Calculated properties

CuGeAsTe (Pca21), elements: metals by r²SCAN+rVV10 → ΔE for the lowest-energy site swap of two unlike atoms 0.75 eV
HfNiAs (Pnma) by r2SCAN → ΔE for the lowest-energy site swap of two unlike atoms 2.06 eV